Q: What does SCAN give for neutral Sn on the Se site in SnPb5S4Se2 (P-1) (relative to the pure elements, supercell of 24 atoms) (remark: doubtful: it includes the strain energy of another functional's geometry)?
A: The formation energy E_f is 2.17 eV.